Calculated properties

Formula	Symmetry	Functional	DOS within ~0.2 eV of EF [states/eV per atom]
rhombohedral Pd2AuBi4	R-3m, No. 166	LDA	0.401
monoclinic Ni3Se4	-	r2SCAN	0.551